{"compound": "C5Si7", "space_group": "Cm, No. 8", "method": "GFN1-xTB (tight binding)", "volume per atom [Å3/atom]": 13.6}
{"compound": "Ge5Si7", "space_group": "Cm, No. 8", "method": "PBEsol", "volume per atom [Å3/atom]": 21.0}